First-principles data

compound; system; theory; remark; migration barrier over 10 Å from the lowest-energy site [eV]
interstitial Ag in amorphous Si2N2O; charge +1, mean over cells; PBEsol on r²SCAN geometries; "not checked against measurements; a learned potential made the glass; the guest binds to a flaw of the glass in some cells"; 2.14